| Formula | Space group | System | Theory | Remark | Ionization potential (IP) [eV] |
|---|---|---|---|---|---|
| Mo2 S6 W1 | Cm, monoclinic | 2D sheet, 2-layer slab | PBE+D3(BJ) | doubtful | 5.31 |